We ran r2SCAN+rVV10 on the ligand transfer F* + Si(CH3)3(NMe2) → NMe2* + SiF(CH3)3, which hands NMe2 to the added Zr atom (originally bonded to 6 F) on β-ZrF4(100) with one added ZrF4 unit (1.54 nm² cell) and found that its Bader charge of the reacting Zr atom at the transition state is 2.77 e, its Bader charge of the reacting F atom at the transition state is -0.84 e, its Bader charge of the reacting Si atom at the transition state is 2.96 e and its Bader charge of the reacting N atom at the transition state is -1.24 e.
We ran r2SCAN+rVV10 on the etch step NF3(g) → 2 F (each on 1 Zr) + F (on 2 Zr) + N (on 1 O), which forms NO, with the surface's Zr-O and Zr-O parted, where the NO is held as a cation (NF3 breaking its N-F bond) on clean monoclinic ZrO2(-111) surface (A = 1.33 nm² per surface cell) and found that its Bader charge of the reacting Zr atom at the transition state is 2.65 e, its Bader charge of the reacting O atom at the transition state is -1.17 e, its Bader charge of the reacting N atom at the transition state is 0.87 e and its Bader charge of the reacting F atom at the transition state is -0.48 e.